First-principles data

When the initial uptake of (benzene)(1,3-cyclohexadiene)ruthenium with no inhibitor on bare Co(0001) versus amorphous SiO2 with 4.1 OH per nm² (precursor at 10 Pa) is calculated with transition-state theory on rev-vdW-DF2//r2SCAN+rVV10 (no better than guessing on published processes) (remark: this method missed its lab check on sticking probabilities; first steps on ideal surfaces, not a film's selectivity; one patch of a glass that a learned potential made; the limits are for a further step that takes 1 s or no time; the slab has a lower form; this approach missed its lab check on selectivity; uptake on Co(0001) may be too high; uptake on SiO2 may be too low), the lower bound on the orders of magnitude by which uptake is faster on Co(0001) than on SiO2 at 150 °C is 2.7, the lower bound on the orders of magnitude by which uptake is faster on Co(0001) than on SiO2 at 250 °C is 3.2, the lower bound on the orders of magnitude by which uptake is faster on Co(0001) than on SiO2 at 350 °C is 3.6, the orders of magnitude by which uptake on Co(0001) is faster than on SiO2 at 150 °C, upper limit is 6.0, the orders of magnitude by which uptake on Co(0001) is faster than on SiO2 at 250 °C, upper limit is 8.6 and the orders of magnitude by which uptake on Co(0001) is faster than on SiO2 at 350 °C, upper limit is 10.3.